First-principles data

Within r2SCAN+U and HSE06, TaMo2O8 (space group #8) is found to have a largest longitudinal component of the piezoelectric stress tensor in any direction of 0.81 C/m2, a max. longitudinal piezo coefficient d of 11.4 pC/N, a maximum piezoelectric strain constant in shear of 15.2 pC/N, a longitudinal piezoelectric g constant maximised over direction of 132 mV m/N, a square of the maximum thickness-mode electromechanical coupling factor of 4.2 % and a maximum thickness-shear electromechanical coupling coefficient k² of 6.6 %.